Simulation summary

Within DFT-PBEsol, Cd2Zn3S3Te2 (R3m, rhombohedral) (remark: doubtful: two programs disagree under PBEsol) is found to have a c-axis lattice thermal conductivity at 300 K of 1.605 W m⁻¹ K⁻¹.

Within DFT-PBEsol, stannite-type Cu2HgGeS4 (remark: doubtful) is found to have a c-axis lattice thermal conductivity at 300 K of 1.821 W m⁻¹ K⁻¹.

Ga2AlSb3 (P31m) was studied in DFT-r2SCAN (remark: doubtful), where its c-axis lattice thermal conductivity at 300 K equals 35.47 W m⁻¹ K⁻¹ and its orientation-averaged phonon thermal conductivity at 300 K for isotopically pure material equals 35.66 W m⁻¹ K⁻¹.

GaAl2N3 (I4/mmm) (at 5 GPa) was studied in DFT-r2SCAN (remark: doubtful), where its c-axis lattice thermal conductivity at 300 K equals 25.50 W m⁻¹ K⁻¹.

Within DFT-r2SCAN, LuAlCO (P63mc) (remark: doubtful) is found to have a c-axis lattice thermal conductivity at 300 K of 18.51 W m⁻¹ K⁻¹.

ScCu2InO4 (P-3m1) was studied in DFT-r2SCAN (remark: doubtful), where its c-axis lattice thermal conductivity at 300 K equals 26.97 W m⁻¹ K⁻¹.

Within DFT-r2SCAN, Ga2PBi (P3m1, trigonal) (remark: doubtful; metallic, and in good metals electrons carry most of the heat; the lattice part leaves out scattering by electrons, so may be too high) is found to have a c-axis lattice thermal conductivity at 300 K of 7.888 W m⁻¹ K⁻¹.

MgZrN2 (R-3m, rhombohedral) (-3% equibiaxial strain in (0001)) was studied in DFT-r2SCAN (remark: doubtful: two programs disagree under PBEsol), where its c-axis lattice thermal conductivity at 300 K equals 17.35 W m⁻¹ K⁻¹.

Within DFT-PBEsol, Mg2BeCdS4 (R3m) (remark: doubtful) is found to have a c-axis lattice thermal conductivity at 300 K of 2.281 W m⁻¹ K⁻¹.

Within DFT-r2SCAN, GaAl2B2N5 (R3m) (-2.25% biaxial strain in the (0001) plane) (remark: doubtful) is found to have a c-axis lattice thermal conductivity at 300 K of 17.57 W m⁻¹ K⁻¹.

Within DFT-r2SCAN, Ga2AlAs3 (I-4m2) (remark: doubtful: two programs disagree under PBEsol) is found to have a c-axis lattice thermal conductivity at 300 K of 29.89 W m⁻¹ K⁻¹.

Within rev-vdW-DF2, h-boron nitride (P63/mmc, hexagonal) (+2.4% equibiaxial strain in (0001)) (remark: doubtful: two programs disagree under rev-vdW-DF2) is found to have a c-axis lattice thermal conductivity at 300 K of 10.67 W m⁻¹ K⁻¹. As measured, unstrained BN (hexagonal (α-BN), P63/mmc) has a thermal conductivity of 2.9 W/(m K) (along c).

Within DFT-PBEsol, CdHg2Zn3Te6 (P3m1, trigonal) (remark: doubtful) is found to have a c-axis lattice thermal conductivity at 300 K of 0.859 W m⁻¹ K⁻¹.

CdZn2Se3 (P3m1, trigonal) was studied in DFT-r2SCAN (remark: doubtful), where its c-axis lattice thermal conductivity at 300 K equals 4.492 W m⁻¹ K⁻¹.

CdGa4P4S (R3m, rhombohedral) was studied in DFT-r2SCAN (remark: doubtful), where its c-axis lattice thermal conductivity at 300 K equals 10.06 W m⁻¹ K⁻¹.

Within DFT-PBEsol, CdHg2ZnS4 (P3m1) (remark: doubtful) is found to have a c-axis lattice thermal conductivity at 300 K of 1.218 W m⁻¹ K⁻¹.

Within DFT-PBEsol, wurtzite gallium(III) arsenide (P63mc, hexagonal) (remark: doubtful: two programs disagree under PBEsol) is found to have a c-axis lattice thermal conductivity at 300 K of 33.76 W m⁻¹ K⁻¹. When GaAs (F-43m) is measured, the thermal conductivity is 46 W/(m K) (typical value).

Within DFT-r2SCAN, Mg2CdO3 (P-3m1, trigonal) (at a pressure of 4 GPa) (remark: doubtful) is found to have a c-axis lattice thermal conductivity at 300 K of 10.43 W m⁻¹ K⁻¹.

Within r2SCAN+D3(BJ), HfSnSe4 (P-3m1, trigonal) (superlattice with 2/2 periodicity) (remark: doubtful) is found to have a c-axis lattice thermal conductivity at 300 K of 0.816 W m⁻¹ K⁻¹.

Within DFT-PBEsol, InGaAl3Sb5 (R3m, rhombohedral) (remark: doubtful) is found to have a c-axis lattice thermal conductivity at 300 K of 8.553 W m⁻¹ K⁻¹.

Within DFT-r2SCAN, Cd5ZnS4Se2 (P3m1, trigonal) (remark: doubtful) is found to have a c-axis lattice thermal conductivity at 300 K of 3.676 W m⁻¹ K⁻¹.

MgHgSeTe (R3m, rhombohedral) was studied in DFT-PBEsol (remark: doubtful), where its c-axis lattice thermal conductivity at 300 K equals 1.561 W m⁻¹ K⁻¹.

ScTaO4 (scandium tantalate) (I-4m2, tetragonal) (-2.25% axial strain in the [001] direction) was studied in DFT-r2SCAN (remark: doubtful: two programs disagree under PBEsol), where its c-axis lattice thermal conductivity at 300 K equals 4.756 W m⁻¹ K⁻¹.

Within rVV10, 1T-hafnium disulphide (P-3m1, trigonal) (under +3% shear between [1-100] and [11-20]) (remark: doubtful) is found to have a c-axis lattice thermal conductivity at 300 K of 3.069 W m⁻¹ K⁻¹.